Simulation summary

ordered In0.5Al0.5P0.5Sb0.5 (Pmm2, No. 25) by GW (G0W0@PBE) => calculated direct band gap 0.576 eV
Pt5AgCu3Al3 (P2/m, No. 10), -3% biaxial strain in the (100) plane, other dimensions held by EAM (force field) (remark: doubtful: it relaxed to a cell whose proportions differ from the given one's by over 8%) => ΔE vs. the undeformed cell 33.62 meV atom⁻¹, ⟨σ∥⟩ (tension positive) -13.26 GPa
InGaTe2 (R3m) by SevenNet-l3i5+D3(BJ) (machine-learned potential) => formation energy from the elements -0.27 eV/atom
SnSi5C6 (P3m1, No. 156), at 4.5 GPa by r²SCAN => hole effective mass (harmonic mean over directions) 0.607 m_0
ordered Ga0.5Al0.5N (Pmc21, No. 26) by GGA-PBE (remark: doubtful: it includes the strain energy of another functional's geometry) => energy relative to the Pm ordering 0.741 meV atom⁻¹
Mg2SeTe (Pmn21) by PBEsol+D3 => mean atomic volume 29.2 Å3/atom
CuNbO3 (R3c, No. 161) by GGA-PBE => lowest zone-centre optic mode frequency (negative when imaginary) 69.26 cm-1
ordered Sn0.375Si0.625 (Amm2, No. 38) by PET-OMAD-S (machine-learned potential) (remark: without LO-TO splitting) => highest Γ-point phonon frequency 438 cm-1